Calculations on Mg₄SnSiO₈ in #216 with r2SCAN+D3(BJ)-ATM yield a volume of 10.3 Å³ per atom.

Calculations on a nanosheet of TaSe₂ with DFT (LDA) yield a work function of 5.65 eV.

With DFT-r2SCAN, we obtain for a neutral Ru vacancy (V_Ru) (site 4 of 4) in MoRu₇ in #35 (calculated in a cell of 32 atoms) a density of states within about 0.4 eV of the Fermi level of 0.907 states/eV per atom.

With PET-OMat-S (machine-learned potential), we obtain for Y₂Sc₃N₅ in #139 a formation energy of -1.84 eV per atom.